Simulation summary

* hexagonal CaMg₇ in No. 187: PET-OMAD-S (machine-learned potential) speed of sound (shear waves, polycrystal) 2.814 km s⁻¹, Debye temperature from elastic constants 322.6 K
* triclinic Ag₂AlBTeSe₃ in No. 1: r2SCAN meta-GGA speed of sound (shear waves, polycrystal) 1.847 km s⁻¹, Debye temperature from elastic constants 217.0 K
* Rb3AlGa2O6 in C2/m: DFT (PBEsol) speed of sound (shear waves, polycrystal) 3.314 km s⁻¹, Debye temperature from elastic constants 471.3 K
* rhombohedral CsKNaAu₃Bi₂ in No. 160: PET-OMAD-S (machine-learned potential) speed of sound (shear waves, polycrystal) 1.016 km s⁻¹, Debye temperature from elastic constants 108.6 K
* orthorhombic InB₃P₂As₂ in No. 38: DFT (PBEsol) speed of sound (shear waves, polycrystal) 3.457 km s⁻¹, Debye temperature from elastic constants 455.9 K
* CdHgZn2Te3Se in Cm: Stillinger-Weber (force field) speed of sound (shear waves, polycrystal) 1.806 km s⁻¹, Debye temperature from elastic constants 195.1 K
* hexagonal Ta₂Ti₃CN₄ in No. 187: DFT (PBEsol) speed of sound (shear waves, polycrystal) 4.362 km s⁻¹, Debye temperature from elastic constants 665.9 K
* Ba3HfTi2P6 in C2/m: PET-MAD-S 1.6 (machine-learned potential) speed of sound (shear waves, polycrystal) 3.109 km s⁻¹, Debye temperature from elastic constants 358.1 K